Simulation summary

PtTe (P63/mmc); r2SCAN+rVV10; solar absorptance α_s (flat surface) 28 %